Calculated properties

| Compound | System | Theory | Remark | Result |
|---|---|---|---|---|
| methylated amorphous SiO2 (a model of SiOCH), with 2.8 Si-CH3 and 1.4 OH per nm² | reaction O-H* + SiH3(NSi2H6) → O-SiH3* + disilazane, 1.45 nm² cell | HSE06-D3(BJ)//r2SCAN+rVV10 | r2SCAN+rVV10 missed its lab check on barriers; one patch of a glass that a learned potential made; the slab may have a lower form | Ea from the adsorbed state 1.04 eV; transition-state energy referenced to the reactants at infinite separation 0.31 eV |
| Cl-covered Si(001)-2×1 with rebonded SB steps | reaction Ge2H6(g) + Cl* → GeH3* + GeH3Cl(g) (exchange with a surface group; the two bonds swap partners) at a surface Si atom that is rebonded to a step, 4.73 nm² cell | HSE06-D3(BJ)//r2SCAN+rVV10 | not checked against measurements | activation barrier from the adsorbed state 2.22 eV; apparent barrier referenced to separated reactants 1.80 eV; energetic span of the reaction path, desorption included (largest rise from any state to a later one) 2.22 eV |